compound  space group  case  functional  remark  result
clean (001) surface of silicon with 2×1 periodicity  -  reaction SiH4(g) → SiH3* + H* (dissociative adsorption) at neighbouring atoms of two dimers in one row (bare Ge and bare Ge), surface cell area 2.36 nm²  HSE06-D3(BJ)//r2SCAN+rVV10  r2SCAN+rVV10 missed its lab check on barriers; a state with two lone dangling bonds may have a lower, spin-polarized form  activation barrier from the adsorbed state 0.67 eV; apparent activation energy (TS relative to the separated reactants) 0.18 eV; barrier for the reverse reaction 1.72 eV; overall energy barrier (largest rise from any state to a later one) 0.67 eV
amorphous InGaZnO_x (In/Ga/Zn molar ratio 10/1/1)  -  O atom (bonded to 4 In; 2.87 Å from the defect) at interstitial H (charge -1; as H on metal; nearest metals In at 1.8 Å, In at 2.1 Å, Ga at 2.9 Å, In at 3.6 Å and In at 3.7 Å)  r²SCAN  not checked against measurements; a learned potential made the glass; usually not the lowest form at this charge; without the cell's charged background, about 0.2 eV higher per unit of positive charge; with the core hole its sign may differ  initial-state O 1s binding energy relative to the average for oxygen in the defect-free film 0.04 eV; defect-induced initial-state shift in the O 1s binding energy of the same atom 0.05 eV
m-hafnia  -  Y_Hf, Q = +1, S = 1, ~C1  r2SCAN on HSE06 geometries  a lower, rearranged state exists  sum of Hf atomic spin populations -0.08 electrons; sum of O atomic spin populations 2.08 electrons; sum of Y atomic spin populations 0.00 electrons
an isolated pair of neutral P and Ca atoms  -  lowest electronic state found, relative to the separate atoms  scalar-relativistic PBE0  not checked against measurements  interaction energy ΔE_int at 0.15 Å 10542.8 eV; interaction energy ΔE_int at 0.2 Å 6045.2 eV; interaction energy ΔE_int at 0.25 Å 3830.9 eV; interaction energy ΔE_int at 0.3 Å 2640.9 eV; interaction energy ΔE_int at 0.35 Å 1842.5 eV; interaction energy ΔE_int at 0.4 Å 1300.6 eV
Ti(CH3NCH2)(N(CH3)2)Cl2 on the TiN(100) surface terminated by both N and Ti  -  -  rev-vdW-DF2  this method missed its lab check  E_form (ref. Ti(s), CH4(g), NH3(g), HCl(g), H2(g)) -2.49 eV
tetragonal PdO  P42/mmc  -  RPBE//rev-vdW-DF2  not checked against measurements; counts from a falsely ferromagnetic state of an element  heat of formation at 298 K from solid palladium and O2 gas at 1 bar, with harmonic phonons -0.309 eV atom⁻¹
aqueous cleavage of the Si-H bond of Si(SiH3)3-H (a cluster model of silicon) by acid hydrolysis with H3O⁺  -  with 3 extra water molecules treated explicitly, 1 mol L⁻¹ etchant, direct pathway involving no adduct  r2SCAN-D4/SMD//B3LYP-D4  this method missed its lab check; probably too high, as the hydronium must stay beside the bond  Δ‡G at 25 °C (greatest increase from the reactants or any preceding local minimum) 125.3 kJ/mol; log10 of the Eyring rate constant per bond (s⁻¹) at 25 °C and 1 M etchant -9.2
aqueous SiH2(GeH3)-GeH3 + HCl reaction (Si–Ge cleavage, SiGe cluster model)  -  adduct-free direct pathway, 1 M etchant as a preformed complex, 3 added explicit waters  PBE0-D3(BJ)/SMD//B3LYP-D4  this method missed its lab check; the change with temperature is unreliable; rough, as its top isn't a saddle; ωB97M-V's barriers for Ge and SiGe are far above those from measured etch rates  log₁₀(k_TST/s⁻¹) per bond (80 °C, [preassociated etchant] = 1 M) -5.6
gaseous ZnMe(vinyl)  -  name: methyl(vinyl)zinc  binary-encounter-Bethe (BEB) theory on Hartree-Fock orbitals with an ωB97M-V threshold  not checked against measurements  total electron-impact ionization cross section at the peak 10.7 Å²; energy of the electron-impact ionisation cross-section maximum 75 eV
dissociation of SiH2Cl2* into SiH2Cl* and Cl* on the Si-terminated C54 TiSi2(111) surface precovered with 8.8 Br atoms/nm²  -  1.36 nm² surface supercell  harmonic transition-state theory on optB88-vdW//rev-vdW-DF2  the same calculation in rev-vdW-DF2 missed its lab check on clean surfaces' barriers; the surface itself rearranges; the layer rearranges into a lower form than its reference; the layer has a lower arrangement that the search missed; counts from the reactant's rearranged layer; the top may be too high, as its layer is in a higher form than the reactant's; the search may have missed a lower arrangement of the layer; may include a further rebuilding of the surface; the layer is metastable; only an estimate, as no saddle converged  log10 k_f(200 °C) in s⁻¹ -20.1; log10 k_f(300 °C) in s⁻¹ -14.6; log10 k_f(400 °C) in s⁻¹ -10.7
argutite (germania)  -  nearest-neighbor Si_Ge–V_O pair, charge +2, atom: Ge with 5 O at 1.77 to 1.87 Å, 2.1 Å from the defect  r²SCAN  -  ground-state q_Bader(Ge) 2.51 e; defect-induced change in the Bader charge on germanium -0.07 e
vacuum-separated ZrO2 (101) slab containing 8 cation planes and constructed from the non-centrosymmetric orthorhombic structure (space group Pca2_1)  -  c as the polar axis, uptake of 4 H2O per surface in a 37 Å² cell  r2SCAN+rVV10  not checked against measurements; it may have no barrier to the lower form; only metastable  average Bader charge per cation in cation layer 1 from the P+ surface 2.71 e; average Bader charge per cation in cation layer 2 from the P+ surface 2.68 e; average Bader charge per cation in cation layer 3 from the P+ surface 2.68 e; average Bader charge per cation in cation layer 4 from the P+ surface 2.68 e; average Bader charge per cation in cation layer 5 from the P+ surface 2.69 e; average Bader charge per cation in cation layer 6 from the P+ surface 2.68 e